With PET-OMat-S (machine-learned potential), we obtain for Ag9Cu(110) surface (space group Pmmm) (6.9-Å-thick slab) a surface formation energy of 0.74 J/m².
Calculations on the (0001) surface of MgGa2 (space group P63/mmc) (6.8 Å film) with HSE06 (remark: doubtful: it includes the strain energy of another functional's geometry) yield a surface formation energy of 1.32 J/m².
With r2SCAN, we obtain for HT-TiPtGe(001) surface (space group Pnma) (7.5-Å-thick slab) a surface formation energy of 1.99 J/m².
With MACE-MPA-0 (machine-learned potential), we obtain for the (001) face of baryte (barium sulphate) (7.1-Å-thick slab) a surface formation energy of 0.38 J/m².